Calculated properties

With transition-state theory on optB88-vdW//r2SCAN+rVV10, we obtain for tetrakis(dimethylamido)hafnium adsorbed on a full inhibitor layer of aniline (bound by aniline → C6H6N* + ½ H2; 4.3 per nm²), less one molecule per cell, on clean (110) surface of NiAl (0.92 nm² supercell, gas pressure 10 Pa) (remark: not checked against measurements; crowded by its periodic images; with estimated vibrations) a log10 of the equilibrium fractional coverage by the intact molecule, ignoring reactions (250 °C) of -5.6.
With transition-state theory on r2SCAN+rVV10, we obtain for bis(ethylcyclopentadienyl)ruthenium adsorbed on a full inhibitor layer of butanethiol (bound by BuSH + OH* → C4H9S* + H2O; 5.6 per nm²), less one molecule per cell, on Cu2O(100) with 5.6 bridging OH per nm² (a model of copper's native oxide) (1.43 nm² cell, gas at 10 Pa) (remark: not checked against measurements; with estimated vibrations) a log10 of the equilibrium fractional coverage by the intact molecule, ignoring reactions (250 °C) of -8.3.
Calculations on butanal adsorbed on amorphous HfO2 with 6.7 OH per nm² (1.19 nm² cell, gas at 10 Pa) with transition-state theory on r2SCAN+rVV10 (remark: not checked against measurements; one patch of a glass that a learned potential made) yield a log10 of the equilibrium fractional coverage by the intact molecule, ignoring reactions (250 °C) of -2.7.
With transition-state theory on optB88-vdW//r2SCAN+rVV10, we obtain for MoF6 adsorbed on a full inhibitor layer of acetic acid (bound by AcOH + OH* → C2H3O2* + H2O; 5.4 per nm²), less one molecule per cell, on a-Al₂O₃ (7.2 OH/nm²) (1.11 nm² supercell, gas pressure 10 Pa) (remark: not checked against measurements; one patch of a glass that a learned potential made; the reference layer relaxed to a lower form; the slab has a lower form; with estimated vibrations) a log10 of the equilibrium fractional coverage by the intact molecule, ignoring reactions (400 °C) of -7.4.
With transition-state theory on HSE06-D3(BJ)//r2SCAN+rVV10, we obtain for AlCl3 adsorbed on NH₂/NH-terminated amorphous Si₃N₄ (4.3 NH₂/nm², 4.3 NH/nm²) (1.16 nm² supercell, gas pressure 10 Pa) (remark: not checked against measurements; one patch of a glass that a learned potential made; the slab has a lower form) a log10 of the equilibrium fractional coverage by the intact molecule, ignoring reactions (250 °C) of 0.0.
Calculations on (1-ethyl-1,4-cyclohexadiene)(ethylbenzene)ruthenium adsorbed on a full inhibitor layer of acetylacetone (enol) (bound by Hacac → C5H7O2* + ½ H2; 3.4 per nm²), less one molecule per cell, on clean (100) surface of TiN (1.78 nm² supercell, gas pressure 10 Pa) with transition-state theory on optB88-vdW//r2SCAN+rVV10 (remark: not checked against measurements; its electronic state is in doubt; with estimated vibrations) yield a log10 of the equilibrium fractional coverage by the intact molecule, ignoring reactions (250 °C) of -7.3.
Calculations on (cyclopentadienyl)tris(dimethylamido)hafnium adsorbed on a full inhibitor layer of CF3COOH (bound by CF3COOH → C2OF3* + O* + ½ H2; 3.4 per nm²), less one molecule per cell, on bare W(110) (1.48 nm² cell, gas at 10 Pa) with transition-state theory on r2SCAN+rVV10 (remark: not checked against measurements; with estimated vibrations) yield a log10 of the equilibrium fractional coverage by the intact molecule, ignoring reactions (250 °C) of -5.1.
With transition-state theory on rev-vdW-DF2//r2SCAN+rVV10, we obtain for TiBr4 adsorbed on Ru (0001), bare (1.01 nm² supercell, gas pressure 10 Pa) (remark: this method missed its lab check on desorption; the adsorbed molecule has a nearly broken bond) a log10 of the equilibrium fractional coverage by the intact molecule, ignoring reactions (250 °C) of 0.0.
Calculations on bis(ethylcyclopentadienyl)ruthenium adsorbed on a full inhibitor layer of (diethylamino)trimethylsilane (bound by SiMe3(NEt2) + H* → SiC3H9* + C4H11N; 2.8 per nm²) on a-SiO₂ (4.1 OH/nm²) (1.45 nm² supercell, gas pressure 10 Pa) with transition-state theory on ωB97M-V//r2SCAN+rVV10 (remark: not checked against measurements; one patch of a glass that a learned potential made; the slab has a lower form; with estimated vibrations) yield a log10 of the equilibrium fractional coverage by the intact molecule, ignoring reactions (250 °C) of -8.0.
Calculations on dichlorobis(cyclopentadienyl)hafnium adsorbed on bare C54-TiSi2(001) (1.57 nm² cell, gas at 10 Pa) with transition-state theory on optB88-vdW//r2SCAN+rVV10 (remark: not checked against measurements; the adsorbed molecule has a nearly broken bond; the slab has a lower form) yield a log10 of the equilibrium fractional coverage by the intact molecule, ignoring reactions (250 °C) of 0.0.
Calculations on MoO2Cl2 adsorbed on a full inhibitor layer of hexafluoroacetylacetone (enol) (bound by Hhfac → C5HO2F6* + ½ H2; 2.6 per nm²), less one molecule per cell, on bare Mo(110) (1.54 nm² cell, gas at 10 Pa) with transition-state theory on r2SCAN+rVV10 (remark: not checked against measurements; with estimated vibrations) yield a log10 of the equilibrium fractional coverage by the intact molecule, ignoring reactions (400 °C) of 0.0.
Calculations on bis(ethylcyclopentadienyl)ruthenium adsorbed on a full inhibitor layer of butylamine (bound by BuNH2 → C4H10N* + ½ H2; 6.1 per nm²) on Cu (111), bare (1.48 nm² supercell, gas pressure 10 Pa) with transition-state theory on r2SCAN+rVV10 (remark: not checked against measurements; with estimated vibrations) yield a log10 of the equilibrium fractional coverage by the intact molecule, ignoring reactions (250 °C) of -11.2.
With transition-state theory on r2SCAN+rVV10, we obtain for bis(ethylcyclopentadienyl)ruthenium adsorbed on a full inhibitor layer of (dimethylamino)trimethylsilane (bound by SiMe3(NMe2) → SiC5H14N* + ½ H2; 2.0 per nm²) on bare Co(0001) (1.47 nm² cell, gas at 10 Pa) (remark: not checked against measurements; with estimated vibrations) a log10 of the equilibrium fractional coverage by the intact molecule, ignoring reactions (250 °C) of -6.6.
Calculations on SiHCl3 adsorbed on bare (100)-oriented Si₀.₅Ge₀.₅ surface reconstructed into a p(2×2) pattern of tilted dimers (1.22 nm² supercell, gas pressure 10 Pa) with transition-state theory on r2SCAN+rVV10 (remark: not checked against measurements; one random arrangement of the alloy) yield a log10 of the equilibrium fractional coverage by the intact molecule, ignoring reactions (250 °C) of -8.4.
With transition-state theory on ωB97M-V//r2SCAN+rVV10, we obtain for MoOF4 adsorbed on a-Ta₂O₅ (4.7 OH/nm²) (1.27 nm² supercell, gas pressure 10 Pa) (remark: not checked against measurements; includes a surface proton's move; one patch of a glass that a learned potential made; the slab has a lower form) a log10 of the equilibrium fractional coverage by the intact molecule, ignoring reactions (250 °C) of 0.0.
Calculations on tetrakis(dimethylamido)hafnium adsorbed on bare WC(0001), ending in W (0.88 nm² supercell, gas pressure 10 Pa) with transition-state theory on r2SCAN+rVV10 (remark: not checked against measurements) yield a log10 of the equilibrium fractional coverage by the intact molecule, ignoring reactions (250 °C) of 0.0.